[r²SCAN+rVV10] Ti₈Sn (Cmcm): magnetic moment per atom = 0.00 μ_B/atom